At the r2SCAN level, C diffusion along the Σ11 (113)[1-10] symmetric tilt grain boundary in fcc Ag (remark: this method missed its lab check) shows a segregation energy, E_seg, with respect to the most stable bulk site in Ag (negative for attraction) of -0.31 eV.